DFT results

## INbO₂ (Pnma), 600 K
r2SCAN+rVV10 results
lattice thermal conductivity (kL): 4.2 W/m-K
isotopically pure κph: 4.2 W/m-K
phonon thermal conductivity κph in grains of size 100 nm: 3.5 W/m-K
lattice thermal diffusivity (D_lat): 2.1 mm²/s
CV: 2.01 MJ/(m³ K)
heat-capacity-weighted anharmonic phonon linewidth as a percentage of frequency: 3.7

## O₆Sr₂TaTm (P2₁/c)
r²SCAN results
mean on-site force constant Φii of Sr: 107 N/m
mean on-site force constant Φii of Tm: 278 N/m
mean on-site force constant Φii of Ta: 482 N/m
mean on-site force constant Φii of O: 183 N/m

## HfW2O8 (P-3m1), electrons
HSE06 with spin–orbit coupling results
Seebeck coefficient α for a doping density of 1e+18/cm³ at 900 K: -678 μV K⁻¹
Seebeck coefficient α for a doping density of 1e+19/cm³ at 900 K: -480 μV K⁻¹
Seebeck coefficient α for a doping density of 1e+20/cm³ at 900 K: -288 μV K⁻¹
Seebeck coefficient α for a doping density of 1e+21/cm³ at 900 K: -128 μV K⁻¹

## BCo (Pnma), electron transport
r2SCAN with spin–orbit coupling results
remark: The undoped crystal's own electrons and holes change the coefficient by 10 μV/K or more up to 10²⁰ per cm³ at 300 K, up to 10²¹ at 600 K and up to 10²¹ at 900 K, and the second set's often at heavier doping and lower temperature too. Those values, of which some even have their sign reversed, hang on the overlap, and on giving electrons and holes the same relaxation time. r2SCAN can close a real gap. HSE06 gives these bands a gap of 0.11 eV
Seebeck coefficient α for a doping density of 1e+18/cm³ at 300 K: 3 μV K⁻¹
Seebeck coefficient α for a doping density of 1e+19/cm³ at 300 K: 0 μV K⁻¹
Seebeck coefficient α for a doping density of 1e+20/cm³ at 300 K: -24 μV K⁻¹
Seebeck coefficient α for a doping density of 1e+21/cm³ at 300 K: -94 μV K⁻¹

## B₄CuEr₂O₁₀ (P2₁/c)
r²SCAN results
root mean square displacement (RMSD) of B along the crystallographic a axis at 298 K: 0.058 Å
RMS atomic displacement (B, b axis, 298 K): 0.062 Å
root mean square atomic displacement (B, ∥ c, 298 K): 0.058 Å
root mean square displacement (RMSD) of O along the crystallographic a axis at 298 K: 0.063 Å
RMS atomic displacement (O, b axis, 298 K): 0.069 Å
root mean square atomic displacement (O, ∥ c, 298 K): 0.063 Å

## Na2V(SO4)F3 (P-1)
r2SCAN+U results
magnetic moment: 0.00 Bohr magnetons per atom

## BiIn₃O₈Sr₂ (R3m), 600 K
r²SCAN results
median free path of the heat carriers: 26 nm
median group speed of heat-conducting phonon modes: 2.2 km/s
median lifetime of heat-carrying phonons: 10 ps

## CaMgB14 (Imma), at 300 K
r²SCAN results
lattice thermal conductivity (kL): 26 W/m-K
isotopically pure κph: 30 W/m-K
phonon thermal conductivity κph in grains of size 100 nm: 13 W/m-K
lattice thermal diffusivity (D_lat): 10 mm²/s
CV: 2.53 MJ/(m³ K)
heat-capacity-weighted anharmonic phonon linewidth as a percentage of frequency: 0.32